Calculated properties

We ran GGA-PBEsol on La5P4Sb (R-3m) and found that its volume is 27.9 Å3/atom.

When Al4Cu2NiRh (Imm2) is calculated with GGA-PBEsol, the longitudinal wave speed c_L in a polycrystal is 6.218 km s⁻¹, the polycrystalline shear wave velocity is 3.245 km s⁻¹ and the elastic Debye temperature θ_D is 463.7 K.